Simulation summary

According to DFT-r2SCAN, TiMnGe (space group Pnma) has a density of 6.42 g/cm³, a cohesive energy of 4.48 eV/atom and a states at Fermi level of 0.219 per eV per atom.